First-principles data

Q: What does HSE06 give for cubic ZnCuCoTi (space group F-43m)?
A: The magnetic moment is 0.44 μB per atom.